DFT (r2SCAN) gives W3Ru intermetallic (Immm) an electronic density of states near the Fermi level (within about 0.2 eV) of 0.759 states/eV per atom and a ⟨v_F⟩ of 4.520 10⁵ m/s. PET-MAD-S 1.6 (machine-learned potential) gives W2IrPt intermetallic (Cmmm) a G_Hill of 150.5 GPa, an isotropic Young's modulus in the Voigt–Reuss–Hill (VRH) scheme of 382.6 GPa, a Poisson's ratio (Hill) of 0.271, a longitudinal sound speed in the polycrystalline material of 4.806 km/s, a transverse wave speed c_T in a polycrystalline solid of 2.692 km/s and an elastic-constant Debye temperature T_D of 361.0 K. PET-OMat-S (machine-learned potential) gives VPt3 (Pm-3m) (-2% uniaxial strain along [111]) an E_strained − E_unstrained of 6.145 meV/atom and a uniaxial normal stress (compression negative) of -6.730 GPa. DFT (PBEsol) gives beryllium mercury zinc selenide (BeHg2Zn2Se5) (I-4m2) a cell volume per atom of 23.6 Å^3/atom. DFT (LDA) predicts that manganese rhodium boride (Mn2RhB2) (Cmmm) (under +3% shear between [010] and [001]) has a net magnetic moment μ of 0.96 Bohr magnetons per atom. hybrid DFT (HSE06) predicts that GeSn3V4 (P-43m) (remark: not the ground state) has a cell volume per atom of 30.2 Å^3/atom. DFT (r2SCAN) predicts that Hf3ZrO2S2 (P3m1) has a ρ of 10.48 g/cm^3, a ⟨d_NN⟩ of 2.398 Å, a length of lattice vector a of 3.177 Å, a lattice constant c of 13.10 Å and a ⟨d⟩ from the O site to its 6 NNs of 2.349 Å. PET-OMat-S+D3(BJ) (machine-learned potential) predicts that indium gallium sulfide (InGaS3) (Cmc21) (-1.5% equibiaxial strain in (010)) has a cell volume per atom of 21.8 Å^3/atom. MS1 predicts that BaH8PdPtSr (Cm) (remark: doubtful) has a m_h* (harmonic average over directions) of 1.466 m0. DFT (r2SCAN) predicts that A15 triniobium germanide (Pm-3n) (uniaxially strained by +0.75% along [110]) has a ρ of 8.540 g/cm^3, a ⟨d_NN⟩ of 2.636 Å, a longest Ge bond length in the first coordination shell of 2.893 Å and a mean ε_trans of -0.281 %. When unstrained Nb3Ge (β-W type, Pm-3n) is measured, the density is 8.47 g/cm³ (X-ray density). PET-MAD-S 1.6 (machine-learned potential) gives Cd6S2SeTe3 (C2) (remark: without LO-TO splitting) a highest-frequency Γ mode without LO–TO splitting of 215 cm⁻¹. HSEsol predicts that AsBi2Sb5Ti4 (Amm2) (-2.4% equibiaxial strain in (010)) has a cell volume per atom of 20.0 Å^3/atom. DFT (PBEsol) predicts that AlAs2Ga3P2 (R3m) (+1% equibiaxial strain in (11-20)) has a lowest optical phonon frequency at Γ (imaginary shown as negative) of 54.06 cm⁻¹. DFT (r2SCAN) gives Ga2Li2SSe3 (C2) a bulk modulus K of 42 GPa. MN15-L predicts that Al2As2InP (Cm) has a calculated energy gap of 1.55 eV. hybrid DFT (HSE06) gives AsBaSbSrZn (Pm) a formation enthalpy of -1.01 eV per atom. DFT (PBEsol) predicts that BaGa3Sn intermetallic (I4mm) (remark: without LO-TO splitting) has a highest-frequency Γ mode without LO–TO splitting of 181 cm⁻¹. r2SCAN+D3(BJ) predicts that bismuth gallium oxide (BiGaO3) (R-3) has a calculated minimum direct band gap of 3.521 eV. optB88-vdW predicts that La4ZnIn (P4/mmm) has a formation enthalpy of -0.27 eV per atom. hybrid DFT (HSE06) gives Ru2IrCuAl2 intermetallic (F222) a calculated energy gap of 0.00 eV. PBEsol+SOC gives gadolinium cobalt germanide (GdCo2Ge2) (I4/mmm) (remark: not the ground state) an electronic density of states near the Fermi level (within about 0.2 eV) of 0.704 states/eV per atom, a maximum atom-resolved spin moment of 6.749 μ_B and a highest atom-resolved orbital moment m_L in absolute value of 0.043 μ_B. DFT (PBEsol) gives GeNbSi5Ti2 (C2) a bulk modulus K of 161 GPa. DSH predicts that cadmium mercury zinc selenide (CdHg2Zn2Se5) (I-4m2) has a calculated energy gap of 1.19 eV. vdW-DF gives cesium potassium rubidium telluride (CsKRb2Te2) (P-3m1) an elastic modulus C33 of 17.66 GPa, an elastic modulus C44 of 8.07 GPa, a Poisson's ratio (Hill) of 0.311, a longitudinal sound speed in the polycrystalline material of 2.546 km/s, a transverse wave speed c_T in a polycrystalline solid of 1.332 km/s and an elastic-constant Debye temperature T_D of 124.8 K. rev-vdW-DF2 gives AlAsSeSi (P3m1) an elastic modulus C13 of 11.60 GPa, an elastic modulus C33 of 26.63 GPa, an elastic modulus C44 of 7.74 GPa and a Poisson's ratio (Hill) of 0.246. PET-OMat-S (machine-learned potential) gives AuGaSe2 (P42/m) (-1% biaxial strain in the (110) plane) (remark: without LO-TO splitting) a highest-frequency Γ mode without LO–TO splitting of 271 cm⁻¹. DFT (PBEsol) predicts that LaCoAl5 intermetallic (P4/mmm) (under 1.5 GPa) has a cell volume per atom of 17.9 Å^3/atom. DFT (PBEsol) predicts that Mn2GeS4 (I-42m) (on the lattice of Mn2GeSe4) has a maximum atom-resolved spin moment of 3.988 μ_B. In experiments on unstrained Mn2GeS4 (orthorhombic, Pnma), the ordered moment is 4.7 μB (for Mn, 4.2 K). HISS gives AuCuGa2Se3Te (Cm) a m_h* (harmonic average over directions) of 0.216 m0 and an enthalpy of mixing ΔH_mix from the I-42m end members AuCuGa2Te4 and AuCuGa2Se4 of 12.64 meV/atom. MACE-MPA-0 (machine-learned potential) predicts that HfLiNO (P-6m2) has a lowest optical phonon frequency at Γ (imaginary shown as negative) of 214.2 cm⁻¹. DFT (r2SCAN) predicts that Pt5Zn (P4/mmm) has a 300 K lattice-scattering resistivity in the basal plane of 14.44 μΩ-cm, a phonon contribution to the c-axis resistivity at 300 K of 29.14 μΩ-cm, an EPC constant λ of 0.679 and an electronic mean free path ℓ at 300 K of 5.280 nm. PET-MAD-S 1.6 (machine-learned potential) predicts that Tl2Ga2S2TeSe (Pm) (remark: without LO-TO splitting) has a highest-frequency Γ mode without LO–TO splitting of 372 cm⁻¹.